amorphous Al2O3 with 7.2 OH groups/nm², surface Al atom (bonded to 5 O, and to O of the adsorbate; 1.9 Å below the adsorbate-free surface's top heavy atom) beside intact adsorbed EtCOOH, surface coverage 0.90 nm⁻² / PBEsol ΔSCF on r²SCAN+rVV10 geometries (remark: one small patch, and a learned potential made the glass; the surface is metastable, as it has a lower form) / Al 2p3/2 CLS relative to the substrate component 0.65 eV